Q: What does DFT-HSE06 give for PbMnS3 [#186]?
A: The largest atomic spin magnetic moment is 3.389 Bohr magnetons.

Task: estimate the revTPSS result for Co2PtNiAl4 [#123].
Answer: mean density of states in a window of roughly ±0.2 eV centred on EF 0.420 states/eV per atom